Computed values

Formula & System & Theory & Remark & Result \\
\hline
a free-standing (101) film of 6 cation layers cut from tetragonal (P42/nmc) HfO2 & indexed on a 3.6 × 3.6 × 5.2 Å cell, with 2 H2O taken up on each face, doped with 2 La for Hf and 1 O vacancy per 45 Å² cell, dopants in the middle layers & r2SCAN on r2SCAN+rVV10 geometries & not checked against measurements; the doped film is only metastable & La solution energy with hexagonal La$_{2}$O$_{3}$ as reactant and monoclinic HfO$_{2}$ as product -0.106 eV per La \\
a free-standing (010) film of 6 cation layers cut from polar orthorhombic (Pca21) Hf0.5Zr0.5O2 & polar axis c, Hf and Zr in alternate planes, 2×1 cell, bare, doped with 1 La for Hf and 1 interstitial H per 53 Å² cell, dopants in the middle layers & LDA on r2SCAN+rVV10 geometries & not checked against measurements; the doped film is only metastable; includes a lasting rearrangement of the host & dopant solution energy (H$_{2}$O and hexagonal La$_{2}$O$_{3}$ consumed, monoclinic HfO$_{2}$ formed) -0.824 eV per La; doping-induced change in vacuum-level offset (absolute value) 0.39 eV \\